Simulation summary

r²SCAN run on (001) orthorhombic PrRhSi₂ surface in Cmcm, outermost layer PrRhSi₂, subsurface PrRhSi₂ finished: surface energy = 1.3 J/m2